Computed values

formula, system, method, remark, result
low-density amorphous InGaZnO4 (5.24 g/cm³), "O atom (bonded to 2 In and 1 Ga; 3.78 Å from the defect) at interstitial H (charge -1; as H on metal; nearest metals Ga at 1.6 Å, In at 2.7 Å, Ga at 2.7 Å, Ga at 2.9 Å and Zn at 2.9 Å)", LAK on r2SCAN geometries, such values missed their lab check; a learned potential made the glass; usually not the lowest form at this charge, ¹⁷O C_Q 3.04 MHz
amorphous In-Ga oxide (In:Ga = 1:2), "O atom (bonded to 1 In and 2 Ga; 2.89 Å from the defect) at an O vacancy (charge 0; the missing O was bonded to 4 Ga; nearest metals Ga at 1.8 Å, Ga at 2.1 Å, Ga at 2.3 Å, Ga at 2.3 Å and Ga at 3.2 Å)", HSE06 on r2SCAN geometries, such values missed their lab check; a learned potential made the glass, ¹⁷O C_Q 6.34 MHz
amorphous 1:2:1 indium-gallium-zinc oxide, "O atom (bonded to 1 In, 1 Ga and 1 Zn; 1.98 Å from the defect) at interstitial H (charge +1; as a hydroxyl; nearest metals Ga at 2.4 Å, Ga at 2.4 Å, Zn at 2.4 Å, Ga at 2.7 Å and Zn at 2.9 Å)", HSE06 on r2SCAN geometries, such values missed their lab check; a learned potential made the glass, ¹⁷O C_Q 4.41 MHz
amorphous In-Ga-Zn oxide (In:Ga:Zn = 1:1:2), "O atom (bonded to 1 In and 2 Zn; 3.58 Å from the defect) at an O vacancy (charge 0; the missing O was bonded to 2 Ga and 1 Zn; nearest metals Ga at 1.6 Å, Ga at 1.6 Å, Zn at 2.4 Å, Zn at 3.2 Å and Zn at 3.6 Å)", r2SCAN meta-GGA, such values missed their lab check; a learned potential made the glass, ¹⁷O C_Q 3.64 MHz; quadrupolar asymmetry parameter ηQ 0.55
amorphous 1:3:2 indium-gallium-zinc oxide, "O atom (bonded to 1 In and 2 Zn; 3.97 Å from the defect) at interstitial H (charge +1; as a hydroxyl; nearest metals Zn at 2.4 Å, Zn at 2.5 Å, In at 2.6 Å, Ga at 2.6 Å and In at 2.7 Å)", r2SCAN meta-GGA, such values missed their lab check; a learned potential made the glass, ¹⁷O C_Q 4.68 MHz; quadrupolar asymmetry parameter ηQ 0.25
amorphous In-Ga-Zn oxide (In:Ga:Zn = 4:2:3), "O atom (bonded to 2 In and 2 Zn; 2.76 Å from the defect) at interstitial H (charge -1; as H on metal; nearest metals In at 1.8 Å, Zn at 2.3 Å, In at 2.8 Å, Zn at 3.0 Å and Zn at 3.1 Å)", r2SCAN meta-GGA, such values missed their lab check; a learned potential made the glass; usually not the lowest form at this charge, ¹⁷O C_Q 2.64 MHz; quadrupolar asymmetry parameter ηQ 0.29
amorphous 2:1:1 indium-gallium-zinc oxide, "O atom (neighbours Ga at 1.86 Å (which has 4 O), In at 2.18 Å (4 O), In at 2.19 Å (5 O), Zn at 2.22 Å (4 O); 2.68 Å from the defect) at an O vacancy holding one H (charge +1; as H on metal; the missing O was bonded to 2 Ga and 1 Zn; nearest metals Ga at 1.8 Å, Zn at 1.9 Å, Ga at 2.6 Å, Ga at 2.7 Å and Ga at 3.7 Å)", r2SCAN meta-GGA, such values missed their lab check; a learned potential made the glass, ¹⁷O C_Q 3.46 MHz; quadrupolar asymmetry parameter ηQ 0.69